With PBEsol, we obtain for ScHfZr3 in Cm (+2.4% biaxial strain in the (001) plane) a lowest optical phonon at the zone centre (negative if imaginary) of 88.38 cm⁻¹.

With r2SCAN, we obtain for In3SbP3As in Amm2 a lowest optical phonon at the zone centre (negative if imaginary) of 15.83 cm⁻¹.

With r2SCAN, we obtain for PbSnTe2 in R3m (+2.4% uniaxial strain along [1-100]) a lowest optical phonon at the zone centre (negative if imaginary) of 37.04 cm⁻¹.

Calculations on In3Al2AsSb4 in R3m (-1.5% biaxial strain in the (0001) plane) with r2SCAN yield a lowest optical phonon at the zone centre (negative if imaginary) of 28.48 cm⁻¹.

With MACE-MPA-0 (machine-learned potential), we obtain for MgPt5 in Cmmm a lowest optical phonon at the zone centre (negative if imaginary) of 77.79 cm⁻¹.

Calculations on monoclinic NiWO4 with SevenNet-0 (machine-learned potential) (remark: not the ground state) yield a lowest optical phonon at the zone centre (negative if imaginary) of 92.64 cm⁻¹.

With PBEsol, we obtain for GaCu3 in Pm-3m a lowest optical phonon at the zone centre (negative if imaginary) of 158.9 cm⁻¹.

Calculations on wolframite-type NiMoO4 with PET-OMat-S (machine-learned potential) (remark: not the ground state) yield a lowest optical phonon at the zone centre (negative if imaginary) of 110.4 cm⁻¹.